Simulation summary

(100) Na$_{4}$Li$_{3}$Ba$_{8}$AgTe$_{8}$F$_{8}$ surface [Pmm2] | r2SCAN+rVV10 | specific surface energy: 0.7 J/m²
(101) SrY$_{2}$PO$_{2}$N$_{3}$ surface [Fmm2] | r²SCAN (remark: may be polar) | specific surface energy: 1.9 J/m²
(110) LiGdAg₂Ir₂(SO₄)₆ surface [Cc] | r²SCAN (remark: perhaps lowered by a distortion) | specific surface energy: 0.6 J/m²
(111) TiIr$_{7}$ surface [Fm$\bar{3}$m] | r²SCAN | specific surface energy: 2.5 J/m²
Ru3BeO [P3m1], (0001) surface | r²SCAN | specific surface energy: 1.6 J/m²
(31$\bar{3}$) Pd$_{5}$Sb$_{3}$ surface [C2/c] | r²SCAN | specific surface energy: 0.7 J/m²
(010) Tb$_{5}$Ag$_{2}$Sb surface [Fmmm] | r2SCAN+rVV10 | specific surface energy: 1.2 J/m²
(103) BaLaPd$_{4}$GeSi$_{3}$ surface [P2$_{1}$/m] | PBEsol | specific surface energy: 1.0 J/m²
(010) Ag$_{16}$PbMg$_{7}$Ge$_{8}$Se$_{32}$ surface [P1] | r²SCAN | specific surface energy: 0.4 J/m²
(20$\bar{1}$) Mg$_{6}$V$_{11}$TcO$_{36}$ surface [Cm] | r²SCAN (remark: may be polar) | specific surface energy: 0.7 J/m²
(0001) AcCu$_{3}$ surface [P$\bar{3}$] | r2SCAN+rVV10 | specific surface energy: 0.6 J/m²
(10$\bar{1}$) BaHf$_{15}$O$_{31}$ surface [P1] | r²SCAN | specific surface energy: 1.2 J/m²